DFT results

According to PBEsol, BaCaPd3PtTl2In2 (space group Pm) has a crystallographic density Dx of 9.37 g/cm³, an energy relative to competing phases of 93 meV atom⁻¹ and a total DOS at the Fermi energy of 0.52 per eV per atom.

At the HSE06 level, La2 O9 W2 (space group P2_1/c) shows a calculated energy band gap of 4.78 eV.

At the RPBE against the same mixture relaxed again level, Ca4 Hf3 N10 Ta2 (space group C2/m) (compare: mixture) shows an energy above the competing-phase mixture (RPBE) of 18 meV atom⁻¹.

According to r2SCAN, Ba2 Li1 Mg4 O24 P4 Tl1 W2 (space group C2) has a shear modulus of elasticity of 41 GPa and a Young modulus of 103 GPa.

At the r2SCAN level, tetragonal chalcocite (copper(I) sulfide) shows a formation enthalpy of -0.20 eV per atom. In the lab, Cu2S (α) shows a formation enthalpy of -79.5 kJ/mol, or -0.275 eV/atom (298.15 K).

At the PBEsol level, C6 Nb7 (space group R-3) shows a formation enthalpy of -0.67 eV per atom.

At the r2SCAN level, Au1 Ge1 Sc1 (space group F-43m) (elements: metals) shows a minimum site-exchange energy of two unlike atoms of 2.23 eV.

At the PBEsol level, Lu8 O11 (space group Cc) shows a magnetic moment of 0.00 μB/atom.

According to r2SCAN+rVV10, As1 Ga1 O3 (space group R-3) has a formation enthalpy of -1.70 eV per atom.

According to HSE06, copper aluminum ditelluride (space group Pmc2_1) has a calculated smallest direct band-gap energy Eg,dir of 1.71 eV. As measured, CuAlTe2 (I-42d) has a band gap of 2.06 eV (approximate).

At the HSE06+D3 level, ordered Mg0.75Cd0.25Se (space group Pmn2_1) shows a cell volume per atom of 25.8 Å3/atom.

At the r2SCAN level, Br5 Ir1 Sn1 (space group P2_12_12_1) (no spin) shows a crystallographic density Dx of 4.59 g/cm³ and a cohesive energy per atom of 3.04 eV per atom.

At the r2SCAN+rVV10 level, Mo4 Pb1 Tc2 W7 (space group Cmcm) shows a mean surface energy of the equilibrium morphology of 0.94 J/m2, a dominant facet family's share of the equilibrium crystal shape (ECS) area of 81 %, a flatness of the equilibrium crystal habit of 7.83, an elongation of the equilibrium crystal shape of 1.01, a sphericity Ψ of the equilibrium particle shape of 0.49 and an E_f of a 5 nm nanoparticle of 0.275 eV per atom.

At the r2SCAN level, a (001)-oriented surface of Cs1 O5 Ti2 Tl1 (space group P2_1/c) shows an IP of 5.11 eV.

According to r2SCAN+rVV10, ordered CaTe0.2Se0.8 (space group R-3m) has a compression modulus of 51 GPa.

At the r2SCAN+U level, a (110)-oriented surface of sodium cuprate(III) (space group Cmcm) shows a surface energy σ of 0.30 J/m2.

At the derived from HSE06, and from the study of self-trapping (r2SCAN, with the carrier's self-interaction removed), with any spin-orbit correction level, lanthanum oxide (space group R-3c) shows a calculated conduction band minimum relative to the small hole polaron level, with any spin-orbit correction to Eg of 4.04 eV.

According to HSE06, Cu2 Hg1 S1 Se3 Si1 (space group Cm) has a calculated energy band gap of 1.08 eV.

According to r2SCAN, Al8 Ni7 Sr1 (space group P6_3/mmc) has a cell volume per atom of 14.1 Å3/atom.

According to r2SCAN, Cr1 N4 V1 Zr2 (space group R-3m) has a formation enthalpy of -1.45 eV per atom.

At the r2SCAN+rVV10 level, the (8-3-52) surface of Mg3In4 (space group R-3) shows a surface energy σ of 0.62 J/m2.

At the r2SCAN level, Ag1 B3 Hf2 (space group Cmcm) shows a formation enthalpy of -0.78 eV per atom.

At the r2SCAN level, Co2 V1 Zn1 (space group Fm-3m) shows a crystallographic density Dx of 8.34 g/cm³, an energy relative to competing phases of -49 meV atom⁻¹, a cohesive energy per atom of 4.05 eV per atom and a total DOS at the Fermi energy of 0.35 per eV per atom.

According to r2SCAN, Na2 O10 Sr4 (space group P-1) has a formation enthalpy of -1.85 eV per atom.